| Formula | Symmetry | System | Method | V/N [Å3/atom] |
|---|---|---|---|---|
| trigonal ordered CuIn0.5Ga0.5O2 | P-3m1 | - | MACE-MPA-0+D3(BJ) (machine-learned potential) | 12.6 |
| hexagonal V2Ti3Si3 | P6_3/mcm | (10-10) biaxial strain, ε = -1.5% | r2SCAN | 14.0 |
| hexagonal ordered W0.8Mo0.2N | P-6m2 | (0001) biaxial strain, ε = -1% | SevenNet-0 (machine-learned potential) | 10.3 |
| Si4CSn3 | Pm | +2% uniaxial strain along [010] | r2SCAN | 22.2 |